DFT results

r2SCAN with a full core hole predicts that an O atom (neighbours Ga at 1.82 Å (which has 4 O), Ga at 1.83 Å (4 O), Zn at 2.02 Å (4 O); 2.28 Å from the defect) at an O vacancy (charge +2; the missing O was bonded to 3 Ga; nearest metals Ga at 2.3 Å, Ga at 2.4 Å, Ga at 2.7 Å, Zn at 2.9 Å and Ga at 3.1 Å) in amorphous oxide of Ga and Zn in the atomic ratio 2:1 (remark: such values missed their lab check; a learned potential made the glass; includes a lasting rearrangement of the glass) has a shift of the onset of the O K-edge absorption (relative to the same atom without the defect) of 0.03 eV and a shift of the centroid of the O K-edge absorption (relative to the same atom without the defect) of -0.40 eV.
transition-state theory on rev-vdW-DF2//r2SCAN+rVV10 gives the ligand transfer F* + AlH(CH3)2 → H* + AlF(CH3)2, which hands H to a top In atom (originally bonded to 3 O and 3 F) on fluorinated bixbyite In2O3(111), with 3.4 F per nm² (1.78 nm² cell) (remark: r2SCAN+rVV10 missed its lab check on barriers; a higher saddle may lie on the way; a lower path may exist; the barrier may be largely the molecule's release from another site; the products lie above the transition state; the reagent may bind far more strongly at the surface's O) a log10 of the rate constant of crossing the barrier in s⁻¹ (from the adsorbed state, 150 °C) of 1.2, a log10 of the rate constant of crossing the barrier in s⁻¹ (from the adsorbed state, 250 °C) of 3.6 and a log10 of the rate constant of crossing the barrier in s⁻¹ (from the adsorbed state, 350 °C) of 5.2.
r2SCAN ΔSCF on r2SCAN+rVV10 geometries gives a C atom (in C4H13N2OTi; bonded to 3 H and N; C-N 1.44 Å; one of 2 alike) of the adsorbed product of the step O-Ti(NMe2)3* + H2O → O-Ti(NMe2)2(OH)* + HNMe2 (earlier: Ti(NMe2)4 binds at O-H and loses NMe2 as HNMe2) on amorphous Ta2O5 with 4.7 OH per nm² (coverage 0.79 per nm²) (remark: its lab check passed, but had no case like this; one small patch, and a learned potential made the glass; the surface is metastable, as it has a lower form; the product may have lower forms) a core-level C 1s binding energy (from the vacuum level of the adsorbate-free surface, calibrated to one measured line) of 290.57 eV.
r2SCAN predicts that an O atom (bonded to 3 In and 1 Ga; to 2 In and 1 Ga without the defect; 2.65 Å from the defect) at interstitial H (charge -1; as a hydroxyl; nearest metals Ga at 2.4 Å, In at 2.6 Å, In at 2.7 Å, In at 2.7 Å and In at 3.2 Å) in amorphous 10:1:1 indium-gallium-zinc oxide (remark: not checked against measurements; a learned potential made the glass; metals trap two of the electrons, and in HSE06 such forms are almost never as stable as charge +1; includes a lasting rearrangement of the glass; without the cell's charged background, about 0.2 eV higher per unit of positive charge; with the core hole its sign may differ) has an initial-state O 1s binding-energy shift (relative to its element's mean in the defect-free film) of 0.20 eV and an initial-state O 1s binding-energy shift (relative to the same atom without the defect) of 0.09 eV.
r2SCAN+rVV10 gives P42/nmc tetragonal ZrO2 containing 3.12% lanthanum and 3.12% vanadium on the metal sites (unstressed, disorder represented by a single Zr30LaVO64 quasirandom cell) an effective coordination number of O of 3.2 and a mean bond length of O of 2.129 Å.
PBEsol ΔSCF on r2SCAN+rVV10 geometries predicts that a Bi atom (bonded to 3 Cu of the surface) of reacted BiCl3 (split into Bi (on Cu) and 3 × Cl (on Cu)) on bare Cu(111) (coverage 1.14 per nm²) (remark: its lab check passed, but had no case like this; its calibration, in a metal, may not carry over; other products may be lower) has a core-level Bi 4f7/2 binding energy (from the Fermi level, calibrated to one measured line) of 156.41 eV.
HISS gives a pair made of substitutional aluminum on the zirconium site and hydrogen in an interstitial position in HfZrO4 in Pc, #7 (M_tot = 1 μ_B at q = -1, M_tot = 0 μ_B at q = -2, metastable state at q = -1) (remark: one charge is never the lowest (negative U); such values missed their lab check) a relaxation energy (charge -1, from the geometry of charge -2) of 2.09 eV, a Huang Rhys factor (charge -1, from the geometry of charge -2) of 72, an effective phonon energy (charge -1, along the -1/-2 configuration coordinate) of 26 meV, a relaxation energy (charge -2, from the geometry of charge -1) of 2.57 eV, a Huang Rhys factor (charge -2, from the geometry of charge -1) of 76 and an effective phonon energy (charge -2, along the -1/-2 configuration coordinate) of 32 meV.
RPBE on r2SCAN geometries predicts that Be migration by the vacancy mechanism in MoC in P-6m2 (on Mo's site, paired with a vacancy of Mo, rich limits set by the pure elements or spontaneous vacancies, ignoring other compounds) (remark: the same calculation in r2SCAN missed its lab check; diffusion in real samples may be far faster) has an activation energy of diffusion with equilibrium vacancies (Mo-rich) of 7.58 eV and an activation energy of diffusion with equilibrium vacancies (C-rich) of 7.21 eV.
HISS gives W on Ga's site near the interface of amorphous Al2O3 on amorphous InGa3Zn2O8 (0.6 Å into the amorphous InGa3Zn2O8 from interface 1, at a site bonded to 4 O) (remark: one site in one model; includes a wider rearrangement of the stack; a lower state of another sort isn't counted; not converged with the cell's size) an effective correlation energy U (charge +2) of -0.09 eV.
r2SCAN gives an O atom (bonded to 2 In and 1 Ga; to 2 In, 1 Ga and 1 Zn without the defect; 3.17 Å from the defect) at an O vacancy with one H 4.1 Å away (charge +1; as H on metal; the missing O was bonded to 2 Ga and 1 Zn; the metals nearest to the vacant site are Zn at 2.0 Å, Ga at 2.5 Å, Ga at 3.3 Å, In at 3.6 Å and In at 3.7 Å) in amorphous InGaZnO4 of low density (4.75 g/cm³) (remark: such values missed their lab check; a learned potential made the glass; includes a lasting rearrangement of the glass) a quadrupole coupling C_Q of ¹⁷O of 4.30 MHz and a field-gradient asymmetry η of 0.29.
HSE06 on r2SCAN geometries gives an In atom (bonded to 6 O; 2.66 Å from the defect) at interstitial H (charge -1; as a hydroxyl; nearest metals In at 2.6 Å, In at 2.7 Å, In at 2.7 Å, In at 3.0 Å and In at 3.1 Å) in amorphous In-Ga-Zn oxide (In:Ga:Zn = 4:1:1) (remark: such values missed their lab check, which had only other elements; a learned potential made the glass; it may ionize in a larger cell; metals trap two of the electrons, and in HSE06 such forms are almost never as stable as charge +1) a quadrupole coupling C_Q of ¹¹⁵In of -142 MHz.
PBEsol ΔSCF on r2SCAN geometries gives substitutional yttrium on the zirconium site in ZrSiO4 in I4_1/amd, #141 (charge -1, atom: Zr with 8 O at 2.10 to 2.34 Å, 3.6 Å from the defect) (remark: such values missed their lab check, which had only other elements) a core-level Zr 3d binding-energy shift (relative to the perfect crystal) of -0.29 eV.